ordered HfTe0.5Se0.5S, freestanding sheet, both in-plane lattice constants changed by +1.5% by LDA (remark: doubtful) => electron affinity 5.18 eV